crystal, system, functional, remark, result
otherwise H-covered Si(110), "band of the antisymmetric C-H stretch of CH3 bonded to Si (2 modes per cell) at the reacting site after the step SiH3CH3(g) → SiH2CH3* + H* (at two bonded surface atoms (bare Ge and bare Ge)), 1.3 nm² cell", DFT-PBEsol, not checked against measurements; the product may have lower forms, "infrared intensity (per cell, field normal to the surface) 0.8 km/mol"
"hydroxylated monoclinic HfO2(001), with 7.6 bridging OH per nm²", "surface O atom (bonded to 2 Hf; 0.8 Å below the adsorbate-free surface's top heavy atom) beside reacted hexafluorobutadiene (turned into C4HF6 (with H from the slab, on Hf and O)), coverage 0.95 per nm²", r2SCAN ΔSCF on r2SCAN+rVV10 geometries, "its lab check passed, but had no case like this; other products may be lower", "core-level O 1s binding energy (from the vacuum level of the adsorbate-free surface, calibrated to one measured line) 534.17 eV; core-level O 1s binding-energy shift (relative to the substrate's own line) -1.13 eV; initial-state part of the O 1s shift (relative to the substrate's own line) -1.15 eV; final-state (screening) part of the O 1s shift (relative to the substrate's own line) 0.02 eV"
non-crystalline LaAlO3, "reaction Al-O + NH3 → Al-NH2 + H-O of one molecule with one Al-O bond, at one 1.81 Å bond picked as typical, with the attacked Al bonded to 4 O, and the leaving O to 2 Al and 2 La at angles of 94°, 97° and 158° to the bond, before the molecule comes", r2SCAN+rVV10, a learned potential made the glass, Bader charge of the attacked Al 2.46 e; Bader charge of the leaving O -1.62 e
out-diffusion of oxygen at the stepped (211) surface of rhodium, "most weakly bound atom of a 5.6 atoms/nm² O adlayer (4 per cell), the rest remaining adsorbed, from its most stable site at a depth of 2.15–4.3 Å to its most stable subsurface site within 2.15 Å of the surface", r2SCAN+rVV10 on rescaled rev-vdW-DF2 geometries, not checked against measurements; the slab may have a lower magnetic state, overall barrier (without zero-point energy) 1.19 eV
aqueous-phase [Fe(CH2N5)(CH3N5)(OH)2(H2O)2], "octahedral, sextet, ligand bound by 2 ring N, protonated at ring N; ligand, in any protonation state: 5-aminotetrazolate", ωB97M-V/SMD//B3LYP-D4 with no outer waters, -, lowest Wiberg bond order from Fe to the ligand's ring N 0.24; highest Wiberg bond order from Fe to the ligand's ring N 0.25; lowest Wiberg bond order from Fe to hydroxide 0.50; highest Wiberg bond order from Fe to hydroxide 0.54; lowest Wiberg bond order from Fe to water 0.13; highest Wiberg bond order from Fe to water 0.15
Ga vacancy (V_Ga) near the heterojunction of pseudomorphic Al0.5Ga0.5N with GaN(0001), "Al0.5Ga0.5N side, 4.1 Å from interface 1, adjacent GaN (0001) with Ga polarity, 4 N bonded site", DFT-HSE06, one site in one model; a metastable level; a broken-symmetry spin state; this method missed its lab check, transition level above valence band of GaN (+1/0) 0.66 eV; transition level below conduction band of GaN (+1/0) 2.55 eV; transition level above valence band of Al0.5Ga0.5N (+1/0) 0.93 eV; transition level below conduction band of Al0.5Ga0.5N (+1/0) 3.22 eV
shorted metal-ferroelectric-metal structure of Pca2_1 Hf0.5Zr0.5O2(001) with W(110) as top and bottom electrodes, "8-cation-layer monodomain film, cation-ordered, biaxially strained by -2%, sharp interfaces, bcc W electrodes strained to the film lattice, P referenced to cubic fluorite", r2SCAN+rVV10, not checked against measurements, out-of-plane electric field in the film (negative if it opposes the polarization) 2.2 MV/cm
NaCl-type ZnO with 16.7% Na and 16.7% Y substitution on the cation sublattice, "zero stress, one Zn32Na8Y8O48 special quasirandom structure (SQS)", HSE06 on r2SCAN+rVV10 geometries, this method missed its lab check, calculated band gap (counting any defect levels) 3.38 eV